SevenNet-l3i5 (machine-learned potential) predicts that HfZr$_2$AlN$_4$ (I-4m2, no. 119) (remark: without LO-TO splitting) has a maximum zone-center phonon frequency (no LO-TO splitting) of 566 cm⁻¹.